| Crystal | Symmetry | Theory | Unscreened plasma energy of free electrons [eV] | Least unscreened plasma energy over polarisations [eV] | Lowest plasmon [eV] | Plasmonic quality −ε1/ε2 at 633 nm | Sunlight absorbed by an opaque piece [%] | Daylight through a 10 nm film [%] |
|---|---|---|---|---|---|---|---|---|
| In₂ZrSb | P4mm | r2SCAN meta-GGA | 4.46 | 4.29 | 13.82 | 0.20 | 36 | 18 |